DFT results

[binary-encounter-Bethe (BEB) theory on Hartree-Fock orbitals with an ωB97M-V threshold] gaseous Mo(OEt), name: ethoxomolybdenum (remark: not checked against measurements; Hartree-Fock's electronic state may differ from DFT's): peak total electron-impact ionization cross section = 12.6 Å², electron energy at the peak of the ionization cross section = 74 eV
[binary-encounter-Bethe (BEB) theory on Hartree-Fock orbitals with an ωB97M-V threshold] gaseous ZrH3, name: zirconium trihydride (remark: not checked against measurements; Hartree-Fock's electronic state may differ from DFT's): peak total electron-impact ionization cross section = 6.81 Å², electron energy at the peak of the ionization cross section = 57 eV
[binary-encounter-Bethe (BEB) theory on Hartree-Fock orbitals with an ωB97M-V threshold] gaseous WCl5(OEt), name: pentachloro(ethoxo)tungsten (remark: not checked against measurements; Hartree-Fock's electronic state may differ from DFT's): peak total electron-impact ionization cross section = 24.8 Å², electron energy at the peak of the ionization cross section = 76 eV
[binary-encounter-Bethe (BEB) theory on Hartree-Fock orbitals with an ωB97M-V threshold] gaseous InCl2(PH3), name: dichloro(phosphine)indium (remark: not checked against measurements): peak total electron-impact ionization cross section = 14.8 Å², electron energy at the peak of the ionization cross section = 68 eV
[binary-encounter-Bethe (BEB) theory on Hartree-Fock orbitals with an ωB97M-V threshold] gaseous GeF3, name: trifluorogermyl radical: peak total electron-impact ionization cross section = 5.25 Å²
[binary-encounter-Bethe (BEB) theory on Hartree-Fock orbitals with an ωB97M-V threshold] gaseous AlI, name: aluminium monoiodide (remark: not checked against measurements): peak total electron-impact ionization cross section = 9.44 Å², electron energy at the peak of the ionization cross section = 48 eV
[binary-encounter-Bethe (BEB) theory on Hartree-Fock orbitals with an ωB97M-V threshold] gaseous Si2HCl5, name: pentachlorodisilane: peak total electron-impact ionization cross section = 20.1 Å²
[binary-encounter-Bethe (BEB) theory on Hartree-Fock orbitals with an ωB97M-V threshold] gaseous SiH2(SMe), name: dihydrido(methanethiolato)silicon (remark: not checked against measurements): peak total electron-impact ionization cross section = 10.8 Å², electron energy at the peak of the ionization cross section = 62 eV
[binary-encounter-Bethe (BEB) theory on Hartree-Fock orbitals with an ωB97M-V threshold] gaseous SeH(tBu), name: (tert-butyl)hydridoselenium (remark: not checked against measurements): peak total electron-impact ionization cross section = 15.2 Å², electron energy at the peak of the ionization cross section = 69 eV
[binary-encounter-Bethe (BEB) theory on Hartree-Fock orbitals with an ωB97M-V threshold] gaseous SiMe2(NiPr2), name: (diisopropylamido)dimethylsilicon (remark: not checked against measurements): peak total electron-impact ionization cross section = 27.1 Å², electron energy at the peak of the ionization cross section = 73 eV
[binary-encounter-Bethe (BEB) theory on Hartree-Fock orbitals with an ωB97M-V threshold] gaseous BaF2, name: barium difluoride (remark: not checked against measurements; too low, as an outer core shell is left out): peak total electron-impact ionization cross section = 5.92 Å², electron energy at the peak of the ionization cross section = 90 eV
[binary-encounter-Bethe (BEB) theory on Hartree-Fock orbitals with an ωB97M-V threshold] gaseous CuCp(NMe3), name: (cyclopentadienyl)(trimethylamine)copper (remark: not checked against measurements; its ionization threshold is unsure; Hartree-Fock's electronic state may differ from DFT's): peak total electron-impact ionization cross section = 24.3 Å², electron energy at the peak of the ionization cross section = 82 eV
[binary-encounter-Bethe (BEB) theory on Hartree-Fock orbitals with an ωB97M-V threshold] gaseous TiCl3(SMe), name: trichloro(methanethiolato)titanium (remark: not checked against measurements; Hartree-Fock's electronic state may differ from DFT's): peak total electron-impact ionization cross section = 17.8 Å², electron energy at the peak of the ionization cross section = 72 eV
[binary-encounter-Bethe (BEB) theory on Hartree-Fock orbitals with an ωB97M-V threshold] gaseous GaH2Cl, name: chlorodihydridogallium (remark: not checked against measurements): peak total electron-impact ionization cross section = 6.94 Å², electron energy at the peak of the ionization cross section = 70 eV
[binary-encounter-Bethe (BEB) theory on Hartree-Fock orbitals with an ωB97M-V threshold] gaseous IrO2Cl, name: chlorodioxoiridium (remark: not checked against measurements; its ionization threshold is unsure; Hartree-Fock's electronic state may differ from DFT's): peak total electron-impact ionization cross section = 9.40 Å², electron energy at the peak of the ionization cross section = 90 eV
[binary-encounter-Bethe (BEB) theory on Hartree-Fock orbitals with an ωB97M-V threshold] gaseous TiHF3, name: trifluorohydridotitanium (remark: not checked against measurements; Hartree-Fock's electronic state may differ from DFT's): peak total electron-impact ionization cross section = 5.91 Å², electron energy at the peak of the ionization cross section = 116 eV